Simulation summary

| crystal | case | theory | remark | F 1s binding energy (referenced to the vacuum level of the adsorbate-free surface, calibrated to one measured line) [eV] |
|---|---|---|---|---|
| F-terminated amorphous HfO₂ (6.7 F nm⁻²) | F atom (bonded to B, and to Hf of the surface; one of 2 alike) of intact adsorbed BF3, coverage 0.84 per nm² | PBEsol ΔSCF on r²SCAN+rVV10 geometries | its lab check passed, but had no case like this; one small patch, and a learned potential made the glass; the surface is metastable, as it has a lower form | 691.88 |